Simulation summary

Formula; Space group; Theory; Theoretical band gap [eV]; measured
K2TaNbO6; Cm; HSE06; 3.52; KTa0.5Nb0.5O3 (alloy): band gap 3.6 eV
Al2BaPt; Cmcm; PBEsol; 0.00; -